Calculated properties

HCl(ads) + O(ads) → OH(ads) + Cl(ads) on Si-terminated Mo3Si(110) by r2SCAN+rVV10//rev-vdW-DF2 (remark: the same calculation in rev-vdW-DF2 missed its lab check; no saddle was found on the path; the top lies below the separated reactants or products) → energy of the proposed path's top above the separately adsorbed reactants -0.13 eV